crystal & case & method & remark & result \\
\hline
(0001)-oriented α-Al$_2$O$_3$ with a hydroxylated surface, 15.3 bridge-bonded OH per nm² & reaction O-H* + (O)2AlCl* → (O)3Al* + HCl (later ligand exchange; following O-H* + AlCl3 → O-AlCl2* + HCl and then O-H* + O-AlCl2* → (O)2AlCl* + HCl; the grafted Al is bonded to two O and one OH of the surface), 1.37 nm² surface cell & HSE06-D3(BJ)//r2SCAN+rVV10 & r2SCAN+rVV10 missed its lab check on barriers; the products lie above the transition state; the saddle covers only part of the step & activation energy 1.40 eV; max(E$_j$ − E$_i$) over all states i and later states j of the reaction path, including the desorbed state 2.08 eV \\
β-Si$_3$N$_4$(0001) with a mixed termination of 6.0 NH$_2$ nm⁻² and 6.0 NH nm⁻² & etch step (*N)2(*NH)SiH + HF(g) → (*N)2(*NH)SiF + H2(g) (HF replacing H), 1.50 nm² surface cell & HSE06-D3(BJ)//r2SCAN+rVV10 with a ωB97M-V cluster correction & r2SCAN+rVV10 missed its lab check on barriers & activation energy E$_a$ with respect to the adsorbed reactant state 1.66 eV; transition-state energy minus the sum of the isolated reactant energies 1.17 eV; reverse activation barrier with respect to the adsorbed final state 2.78 eV \\
a-TiO$_2$ (4.1 OH/nm²) & reaction EtOH → OEt* + H* (by O-H scission; EtOH = ethanol), 1.46 nm² supercell & HSE06-D3(BJ)//r2SCAN+rVV10 & r2SCAN+rVV10 missed its lab check on barriers; one patch of a glass that a learned potential made; the saddle may be that of another motion & reaction barrier from the adsorbed state 0.64 eV; transition-state level, with the zero of energy at the separated reactants -0.54 eV \\
H-terminated Si$_{0.75}$Ge$_{0.25}$(001)-(2×1) at the in-plane lattice parameter of Si (−1.0% strain) & reaction H* + H* → H2(g) (recombinative desorption) at neighbouring atoms of two dimers in one row (Si-H and Si-H), 2.36 nm² surface cell & HSE06-D3(BJ)//r2SCAN+rVV10 & r2SCAN+rVV10 missed its lab check on barriers; one random arrangement of the alloy & activation energy 2.32 eV; E$_b$,rev referenced to the adsorbed products 0.03 eV; max(E$_j$ − E$_i$) over all states i and later states j of the reaction path, including the desorbed state 2.37 eV \\
TiN(100) (clean surface) & reaction Et2S → C4H9S* + H* (by C-H scission, on the surface's metal atoms; Et2S = diethyl sulfide), 1.16 nm² supercell & rev-vdW-DF2//r2SCAN+rVV10 & r2SCAN+rVV10 missed its lab check on barriers & reaction barrier from the adsorbed state 1.65 eV; transition-state level, with the zero of energy at the separated reactants 0.71 eV \\
otherwise H-covered 4H-SiC(0001) & reaction SiCl2(g) + CH3* → CH2(SiHCl2)* (insertion in a surface bond) at a surface Si atom, a neighbouring Si bears H, 0.98 nm² cell & RPBE//r2SCAN+rVV10 & not checked against measurements & energy barrier measured from the adsorbed state 1.99 eV; ΔE‡ measured from the infinitely separated reactants 2.15 eV; reverse activation energy 2.92 eV; overall activation energy, largest rise from any state to a later one 2.15 eV \\
GaAs (110) surface, otherwise clean & reaction PH2* → PH* + H* (decomposition of an adsorbed fragment; the group's H moves to a surface As atom that is three or more bonds from its site, and its P atom bonds to a surface Ga atom that is two bonds from its site) at two bonded surface atoms (Ga-PH2 and As-H), 1.35 nm² surface cell & rev-vdW-DF2//r2SCAN+rVV10 & r2SCAN+rVV10 missed its lab check on barriers & activation energy 1.64 eV; reverse activation energy 0.38 eV \\
(111)-oriented bixbyite In$_2$O$_3$ with a clean surface & ligand transfer O* + NbCl5 → O-NbCl4* + Cl*, which hands Cl to a top In atom (originally bonded to 5 O), 1.78 nm² surface cell & HSE06-D3(BJ)//r2SCAN+rVV10 & not checked against measurements; a higher saddle may lie on the way & energy barrier from the adsorbed state 0.98 eV; relative energy of the transition state, with the separated reactants as zero -2.14 eV \\
Si(100)-(2×1), with one OH and one H on each dimer, and every OH on the same side of the row & reaction OH* + BuSH → SBu* + H2O (BuSH = butanethiol), 1.18 nm² cell & ωB97M-V//r2SCAN+rVV10 & r2SCAN+rVV10 missed its lab check on barriers & reaction barrier from the adsorbed state 1.15 eV; transition-state level, with the zero of energy at the separated reactants 0.50 eV \\
a-SiO$_2$ (4.1 OH/nm²) & etch step (*O)2SiF2 + FNO(g) → (*O)SiF3 + *ONO (FNO breaking the Si-O back bond; once the site has reacted with 1 HF), cleavage of the 1.61 Å bond of the Si initially coordinated by F at 1.57 and 1.58 Å and O at 1.60 and 1.61 Å, cell area 1.45 nm² & rev-vdW-DF2//r2SCAN+rVV10 & r2SCAN+rVV10 missed its lab check on barriers; a lower path may exist; one patch of a glass that a learned potential made; one site of one small amorphous model; the surface is metastable, as it has a lower form & activation energy E$_a$ with respect to the adsorbed reactant state 0.49 eV; transition-state energy minus the sum of the isolated reactant energies 0.01 eV; reverse activation energy 0.42 eV \\
clean Ge(001) 2×1 & reaction Si3H8(g) → SiH(SiH3)2* + H* (dissociative adsorption) at neighbouring atoms of two dimers in one row (bare Ge and bare Ge), 2.56 nm² surface cell & RPBE//r2SCAN+rVV10 & r2SCAN+rVV10 missed its lab check on barriers & energy barrier measured from the adsorbed state 0.24 eV; ΔE‡ measured from the infinitely separated reactants 0.73 eV; reverse activation energy 1.33 eV; overall activation energy, largest rise from any state to a later one 0.73 eV \\
clean Ge-terminated Si(001)-(2×1) & reaction In (adatom) + Ge (top layer) → In (top layer) + Ge (adatom) (an adatom's exchange into the top layer), 2.36 nm² surface cell & HSE06-D3(BJ)//r2SCAN+rVV10 & not checked against measurements; its electronic state is in doubt & activation energy 1.74 eV; reverse activation energy 0.51 eV \\
Mo(110) with 0.9 F/nm² on the terrace & etch step *MoO + *F → MoOF(g) (the Mo is an adatom, and takes F from the terrace), 1.12 nm² surface cell & RPBE//r2SCAN+rVV10 & not checked against measurements; a higher saddle may lie on the way & activation energy 0.18 eV; reverse barrier height referenced to the adsorbed products 0.61 eV \\
OH-covered Cu$_2$O(100) (5.6 bridging OH per nm²), a model for native Cu oxide & reaction O-H* + butanal → O-(butanal·H)*, 1.43 nm² supercell & rev-vdW-DF2//r2SCAN+rVV10 & r2SCAN+rVV10 missed its lab check on barriers & reaction barrier from the adsorbed state 1.41 eV; transition-state level, with the zero of energy at the separated reactants 0.78 eV \\
clean Ru(0001) & reaction C2H3O2* + NH3 → AcOH + NH2* at a full inhibitor layer of acetic acid (bound by AcOH → C2H3O2* + ½ H2; 7.6 per nm²), 1.57 nm² supercell & optB88-vdW//r2SCAN+rVV10 & r2SCAN+rVV10 missed its lab check on layers' densities and losses; includes a rearrangement of the surface & reaction barrier from the adsorbed state 1.39 eV \\
a-HfO$_2$ (6.7 OH/nm²) & reaction O-H* + SiMe(NMe2)3 → O-SiMe(NMe2)2* + HNMe2 (SiMe(NMe2)3 = tris(dimethylamino)(methyl)silane), 1.19 nm² supercell & HSE06-D3(BJ)//r2SCAN+rVV10 & r2SCAN+rVV10 missed its lab check on barriers; one patch of a glass that a learned potential made & reaction barrier from the adsorbed state 1.13 eV; transition-state level, with the zero of energy at the separated reactants -0.21 eV \\
otherwise H-covered GaN(0001) & reaction OH* + H* → O* + H2(g) (elimination from an adsorbed fragment; the group's H leaves with the other site's H) at two neighbouring top atoms (Ga-OH and Ga-H), H on three top atoms in four, 1.05 nm² cell & r2SCAN+rVV10 & not checked against measurements; the surface rearranged as it relaxed & activation energy 1.43 eV; E$_b$,rev referenced to the adsorbed products 0.29 eV \\
clean W(110) & reaction CHO2* → CHO* + O* at a full inhibitor layer of HCOOH (bound by HCOOH → CHO2* + ½ H2; 7.4 per nm²), 1.48 nm² supercell & optB88-vdW//r2SCAN+rVV10 & r2SCAN+rVV10 missed its lab check on layers' densities and losses; a higher saddle may lie on the way & activation barrier 1.67 eV \\
clean Cu(111) & reaction RuO4 → RuO4* (between the inhibitors) at a full inhibitor layer of butylamine (bound by BuNH2 → C4H10N* + ½ H2; 6.1 per nm²), 1.48 nm² supercell & optB88-vdW//r2SCAN+rVV10 & not checked against measurements; the adsorbed precursor is ionized, so this holds only at about one per cell; the top may be a constrained point on the way into the layer & reaction barrier from the adsorbed state 1.70 eV \\
hydroxylated m-ZrO$_2$($\bar{1}$11) with 4.5 bridging OH/nm² & reaction C6H6N* + H2 → aniline + H* at a full inhibitor layer of aniline (bound by aniline + OH* → C6H6N* + H2O; 2.3 per nm²), 1.33 nm² supercell & ωB97M-V//r2SCAN+rVV10 & r2SCAN+rVV10 missed its lab check on layers' densities and losses & reaction barrier from the adsorbed state 1.02 eV; transition-state level, with the zero of energy at the separated reactants 0.93 eV; reaction energy from the separated reactants to the adsorbed products 0.54 eV; energy of the separated products relative to the separated reactants 1.80 eV; gaseous product desorption energy 1.27 eV \\
clean GaN(11$\bar{2}$0) surface & reaction Si (adatom) + Ga (top layer) → Si (top layer) + Ga (adatom) (an adatom's exchange into the top layer), 1.14 nm² surface cell & HSE06-D3(BJ)//r2SCAN+rVV10 & not checked against measurements; its electronic state is in doubt & activation energy 0.91 eV; reverse activation energy 3.11 eV \\
clean Ge(001) 2×1 & reaction Ga (second layer) + Ge (top layer) → Ga (top layer) + Ge (second layer) (direct exchange between the top two layers; the two bonded atoms swap places directly, with no adatom or vacancy to help), 2.56 nm² surface cell & rev-vdW-DF2//r2SCAN+rVV10 & not checked against measurements & activation energy 0.78 eV; reverse activation energy 1.06 eV; overall activation energy, largest rise from any state to a later one 0.78 eV \\
Si(001)-2×1 surface with a single subsurface P atom beneath the reactive site, otherwise clean & reaction SiH2* → SiH* + H* (decomposition of an adsorbed fragment; the group's H moves to a surface Si atom that is two bonds from its site) bridging the two atoms of one dimer (Si and Si), 2.36 nm² surface cell & rev-vdW-DF2//r2SCAN+rVV10 & r2SCAN+rVV10 missed its lab check on barriers & activation energy 0.61 eV; reverse activation energy 0.81 eV \\
clean Si-terminated Ge(001)-(2×1) & reaction SiH2Cl2(g) → SiHCl2* + H* (dissociative adsorption) at the two atoms of one dimer (bare Si and bare Si), 2.56 nm² surface cell & RPBE//r2SCAN+rVV10 & r2SCAN+rVV10 missed its lab check on barriers & energy barrier measured from the adsorbed state -0.03 eV; ΔE‡ measured from the infinitely separated reactants 0.36 eV; reverse activation energy 1.97 eV; overall activation energy, largest rise from any state to a later one 0.39 eV \\
bare Co(0001) & etch step HBr(g) → Br (on 3 Co) + H (on 3 Co) (HBr breaking its H-Br bond), 0.84 nm² cell & r2SCAN+rVV10 & not checked against measurements; no saddle was found & activation barrier from the start of the path 0.00 eV \\
porous organosilicate glass (SiCOH) with a CH3:Si ratio of 2:3 (Si$_{27}$C$_{18}$O$_{45}$H$_{54}$ model) & reaction Si-O + H2O → Si-OH + H-O of one molecule with one Si-O bond, at the bond site of the lowest-energy saddle point identified & PBE0-D3(BJ) on r2SCAN+rVV10 geometries & barely checked against measurements; the glass is a bond-switching model; probably about 0.2 eV too low, to judge by coupled cluster on molecules & activation energy E$_a$ from the lowest-energy pre-reaction state at the bond 1.43 eV \\
clean Rh(111) & reaction BCl3 → BCl2* + Cl* (dissociative adsorption), 0.99 nm² surface cell & rev-vdW-DF2//r2SCAN+rVV10 & r2SCAN+rVV10 missed its lab check on barriers; its electronic state is in doubt; r2SCAN+rVV10's magnetism here may be an artefact & energy barrier measured from the adsorbed state 0.07 eV; ΔE‡ measured from the infinitely separated reactants -1.32 eV; reverse activation energy 0.75 eV \\
Ti(0001) with 3.4 Cl per nm² on its terrace & etch step *TiCl + *Cl → TiCl2(g) (the Ti is an adatom, and takes Cl from the terrace), 1.19 nm² cell & rev-vdW-DF2//r2SCAN+rVV10 & not checked against measurements; its electronic state is in doubt; r2SCAN+rVV10's magnetism here may be an artefact & activation energy 0.19 eV; reverse barrier height referenced to the adsorbed products 0.11 eV \\
amorphous InGaZnO4 with 6.9 OH per nm² & reaction O-AlMe2* + H2O → O-AlMe(OH)* + CH4 (co-reactant's ligand exchange; following O-H* + AlMe3 → O-AlMe2* + CH4; the grafted Al is bonded to one O and one OH of the surface), 1.16 nm² cell & ωB97M-V//r2SCAN+rVV10 & r2SCAN+rVV10 missed its lab check on barriers; one patch of a glass that a learned potential made; other bonds change too; the barrier may be largely the molecule's release from another site & energy barrier measured from the adsorbed state 0.97 eV; ΔE‡ measured from the infinitely separated reactants 0.17 eV; E$_b$,rev referenced to the adsorbed products 1.07 eV \\
monolayer h-BN & etch step F2(g) → F (near the surface, with no covalent bond to it) + F (on 1 B) (F2 breaking its F-F bond), 1.35 nm² cell & r2SCAN+rVV10 & not checked against measurements; a spin crossing wasn't calculated & activation energy E$_a$ with respect to the adsorbed reactant state 0.21 eV; transition-state energy minus the sum of the isolated reactant energies -0.07 eV; overall activation energy (maximum energy increase from any state to any subsequent state) 0.21 eV \\
5-coordinated surface site of GaF$_3$ (01$\bar{1}$2) & ligand transfer F* + Si(CH3)4 → CH3* + SiF(CH3)3, which hands CH3 to a top Ga atom (originally bonded to 5 F), 2.01 nm² surface cell & rev-vdW-DF2//r2SCAN+rVV10 & r2SCAN+rVV10 missed its lab check on barriers & energy barrier from the adsorbed state 0.67 eV; relative energy of the transition state, with the separated reactants as zero -0.22 eV; reverse barrier height referenced to the adsorbed products 1.21 eV; largest cumulative energy rise from any state to a later one on the reaction and desorption pathway 1.24 eV \\
amorphous WO$_3$ with 4.1 × 10¹⁴ OH/cm² (model of W native oxide) & reaction OH* + H2 → H* + H2O, 1.46 nm² supercell & r2SCAN+rVV10 & this method missed its lab check on barriers; from a constrained structure, not a true saddle; one patch of a glass that a learned potential made & reaction barrier from the adsorbed state 1.67 eV; transition-state level, with the zero of energy at the separated reactants 1.58 eV \\